Q: What does optB88-vdW//rev-vdW-DF2 give for N2O on Cl-precovered Mo(110) (8.9 Cl/nm²) (surface cell area 1.12 nm²) (remark: the same calculation in rev-vdW-DF2 missed its lab check on clean surfaces; the layer rearranges into a higher form than its reference, and a lower one may exist; an adsorbed state may be short-lived)?
A: The adsorption energy (negative if bound) is -0.98 eV.

Task: estimate the optB88-vdW//rev-vdW-DF2 result for SiCl3OCH3 adsorbed on silicon-terminated ZrSi2(021) (lattice axes c < a < b) (remark: the same calculation in rev-vdW-DF2 missed its lab check; an adsorbed state has a lower form, perhaps behind a barrier).
Answer: adsorption energy (negative if bound) -0.58 eV and formation energy (against CH4(g), H2O(g), SiH4(g), HCl(g) and H2(g)) -2.93 eV

Task: estimate the rev-vdW-DF2//r²SCAN+rVV10 result for SiMe2(NMe2)2 adsorbed on hydroxylated monoclinic HfO2(001), with 7.6 bridging OH per nm² (undissociated, 0.95 molecules/nm²) (remark: not checked against measurements).
Answer: adsorption energy (negative if bound) -0.91 eV

Task: estimate the rev-vdW-DF2 result for TaCp(CO)4 adsorbed on N-terminated ε-TaN(10-11) (remark: this method missed its lab check).
Answer: adsorption energy (negative if bound) -3.77 eV and formation energy (against Ta(s), CH4(g), H2O(g) and H2(g)) 9.21 eV

Q: What does r²SCAN+rVV10 give for W(NtBu)2(NMe2)2 adsorbed on bare GaAs(110) (coverage 0.55 per nm², intact) (remark: this method missed its lab check)?
A: The adsorption energy (negative if bound) is -1.46 eV.

Q: What does rev-vdW-DF2 give for RhF6 adsorbed on Rh(111) precovered with 5.0 C2H5 per nm² (1.01 nm² cell) (remark: this method missed its lab check on clean surfaces)?
A: The adsorption energy (negative if bound) is -4.64 eV and the change in adsorption energy from the clean surface (positive if weaker) is -0.56 eV.

Q: What does optB88-vdW//rev-vdW-DF2 give for CH3CHO_ads on iridium (100) (remark: the same calculation in rev-vdW-DF2 missed its lab check; some starts fell apart, so it may be short-lived)?
A: The adsorption energy (negative if bound) is -1.16 eV and the formation energy (against CH4(g), H2O(g) and H2(g)) is 1.33 eV.

Task: estimate the optB88-vdW//rev-vdW-DF2 result for PtF4 adsorbed on Si-terminated PtSi(011) (axes b < a < c) carrying 12.7 preadsorbed Pt per nm² (surface cell area 1.58 nm²) (remark: the same calculation in rev-vdW-DF2 missed its lab check on clean surfaces; the surface itself rearranges; the layer rearranges into a lower form than its reference; an adsorbed state may be short-lived; the layer is metastable).
Answer: adsorption energy (negative if bound) -3.90 eV and change in adsorption energy from the clean surface (positive if weaker) 1.76 eV